{"formula": "low-density amorphous InGaZnO₄ (5.24 g/cm³)", "case": "O atom (bonded to 2 In and 1 Zn; to 1 In and 2 Zn without the defect; 2.77 Å from the defect) at an O vacancy with one H 3.7 Å away (charge -1; as H on metal; the missing O was bonded to 1 In and 2 Zn; the metals nearest to the vacant site are In at 1.7 Å, Zn at 1.8 Å, Zn at 1.9 Å, Zn at 2.5 Å and Zn at 3.2 Å)", "xc": "r²SCAN", "remark": "not checked against measurements; a learned potential made the glass; metals trap two of the electrons, and in HSE06 such forms are almost never as stable as charge +1; without the cell's charged background, about 0.2 eV higher per unit of positive charge; with the core hole its sign may differ", "initial-state oxygen 1s core-electron binding energy minus its mean value in the film without defects [eV]": -0.15, "O 1s binding energy shift in the initial-state approximation, relative to the same atom without the defect [eV]": 0.08}
{"formula": "amorphous GaZnO_x (Ga/Zn = 1/1)", "case": "O atom (bonded to 2 Ga and 2 Zn; 3.91 Å from the defect) at interstitial H (charge -1; as a hydroxyl; nearest metals Zn at 2.3 Å, Zn at 2.5 Å, Zn at 2.6 Å, Zn at 2.6 Å and Ga at 2.8 Å)", "xc": "r²SCAN", "remark": "not checked against measurements; a learned potential made the glass; metals trap two of the electrons; without the cell's charged background, about 0.2 eV higher per unit of positive charge; with the core hole its sign may differ", "initial-state oxygen 1s core-electron binding energy minus its mean value in the film without defects [eV]": 0.06, "O 1s binding energy shift in the initial-state approximation, relative to the same atom without the defect [eV]": 0.26}
{"formula": "amorphous InGaO_x (In/Ga = 1/2)", "case": "O atom (bonded to 1 In and 2 Ga; 3.00 Å from the defect) at interstitial H (charge -1; as H on metal; nearest metals Ga at 1.7 Å, In at 2.1 Å, Ga at 2.5 Å, Ga at 3.1 Å and Ga at 3.4 Å)", "xc": "r²SCAN", "remark": "not checked against measurements; a learned potential made the glass; usually not the lowest form at this charge; without the cell's charged background, about 0.2 eV higher per unit of positive charge; with the core hole its sign may differ", "initial-state oxygen 1s core-electron binding energy minus its mean value in the film without defects [eV]": -0.36, "O 1s binding energy shift in the initial-state approximation, relative to the same atom without the defect [eV]": -0.13}
{"formula": "amorphous GaZnO_x (Ga/Zn = 2/1)", "case": "O atom (bonded to 2 Ga and 1 Zn; 3.61 Å from the defect) at an O vacancy (charge 0; the missing O was bonded to 2 Ga and 1 Zn; nearest metals Ga at 1.4 Å, Ga at 1.7 Å, Zn at 2.3 Å, Ga at 3.1 Å and Ga at 3.1 Å)", "xc": "r²SCAN", "remark": "not checked against measurements; a learned potential made the glass; with the core hole its sign may differ", "initial-state oxygen 1s core-electron binding energy minus its mean value in the film without defects [eV]": 0.35, "O 1s binding energy shift in the initial-state approximation, relative to the same atom without the defect [eV]": 0.09}
{"formula": "a-In–Ga–Zn–O with cation ratio In:Ga:Zn = 1:4:1", "case": "O atom (bonded to 3 Ga; 3.17 Å from the defect) at an O vacancy holding two H (charge +2; as one H on metal and a hydroxyl; the missing O was bonded to 2 Ga and 1 Zn; nearest metals Ga at 1.9 Å, Ga at 2.2 Å, Zn at 2.6 Å, Ga at 3.0 Å and Ga at 3.6 Å)", "xc": "r²SCAN", "remark": "not checked against measurements; a learned potential made the glass; without the cell's charged background, about 0.2 eV higher per unit of positive charge; with the core hole its sign may differ", "initial-state oxygen 1s core-electron binding energy minus its mean value in the film without defects [eV]": -0.01, "O 1s binding energy shift in the initial-state approximation, relative to the same atom without the defect [eV]": 0.23}
{"formula": "amorphous InGaO_x (In/Ga = 1/5)", "case": "O atom (bonded to 1 In and 2 Ga; 4.00 Å from the defect) at an O vacancy holding one H (charge +1; as H on metal; the missing O was bonded to 3 Ga; nearest metals Ga at 2.0 Å, Ga at 2.1 Å, Ga at 2.2 Å, In at 3.5 Å and In at 3.7 Å)", "xc": "r²SCAN", "remark": "not checked against measurements; a learned potential made the glass; without the cell's charged background, about 0.2 eV higher per unit of positive charge; with the core hole its sign may differ", "initial-state oxygen 1s core-electron binding energy minus its mean value in the film without defects [eV]": -0.28, "O 1s binding energy shift in the initial-state approximation, relative to the same atom without the defect [eV]": -0.07}
{"formula": "a-In–Ga–Zn–O with cation ratio In:Ga:Zn = 1:3:6", "case": "O atom (bonded to 1 Ga and 3 Zn; 2.80 Å from the defect) at an O vacancy holding one H (charge -1; as H on metal; the missing O was bonded to 1 Ga and 2 Zn; nearest metals Ga at 1.8 Å, Zn at 1.9 Å, Zn at 2.5 Å, Ga at 2.9 Å and Zn at 3.4 Å)", "xc": "r²SCAN", "remark": "not checked against measurements; a learned potential made the glass; it may ionize in a larger cell; metals trap two of the electrons, and in HSE06 such forms are almost never as stable as charge +1; without the cell's charged background, about 0.2 eV higher per unit of positive charge; with the core hole its sign may differ", "initial-state oxygen 1s core-electron binding energy minus its mean value in the film without defects [eV]": -0.14, "O 1s binding energy shift in the initial-state approximation, relative to the same atom without the defect [eV]": 0.14}
{"formula": "a-In–Ga–Zn–O with cation ratio In:Ga:Zn = 1:3:2", "case": "O atom (bonded to 1 In, 1 Ga and 2 Zn; 3.93 Å from the defect) at interstitial H (charge +1; as a hydroxyl; nearest metals Ga at 2.3 Å, Zn at 2.4 Å, Zn at 2.4 Å, Ga at 2.7 Å and Zn at 2.7 Å)", "xc": "r²SCAN", "remark": "not checked against measurements; a learned potential made the glass; without the cell's charged background, about 0.2 eV higher per unit of positive charge; with the core hole its sign may differ", "initial-state oxygen 1s core-electron binding energy minus its mean value in the film without defects [eV]": 0.26, "O 1s binding energy shift in the initial-state approximation, relative to the same atom without the defect [eV]": -0.17}